Task: estimate the LAK on r²SCAN geometries result for an O atom (bonded to 3 In; 2.85 Å from the defect) at an O vacancy holding two H (charge 0; as two H on metals; the missing O was bonded to 1 In, 1 Ga and 1 Zn; nearest metals Ga at 1.9 Å, Zn at 2.3 Å, In at 2.5 Å, Ga at 2.8 Å and Ga at 3.1 Å) in amorphous InGaZnO4 (remark: such values missed their lab check; a learned potential made the glass; includes a lasting rearrangement of the glass).
Answer: nuclear quadrupole coupling constant C_Q of ¹⁷O 3.61 MHz